Calculated properties

formula, system, method, remark, E(pre-reaction complex) − E(surface) − E(gas-phase reactant) [eV], ΔE from infinitely separated reactants to infinitely separated products [eV], energy of the separated products relative to the separated reactants for the best site identified [eV], "energy of the adsorbed products relative to the separated reactants, prior to desorption [eV]", desorption energy of the gaseous byproduct [eV]
OH-terminated α-cristobalite SiO2(101) with 4.9 OH nm⁻² as single silanols, "reaction Sn-O-H* + TiCl4 → Sn-O-TiCl3* + HCl (next cycle's ligand exchange; following O-H* + SnCl4 → O-SnCl3* + HCl and then O-SnCl3* + H2O → O-SnCl2(OH)* + HCl and then O-SnCl2(OH)* + H2O → O-SnCl(OH)2* + HCl and then O-SnCl(OH)2* + H2O → O-Sn(OH)3* + HCl; the grafted Sn is bonded to one O and one OH of the surface), calculated in a cell of 1.63 square nanometers", r2SCAN+rVV10, not checked against measurements; the starting surface has a lower form, -1.21, -0.24, -0.44, -0.69, 0.45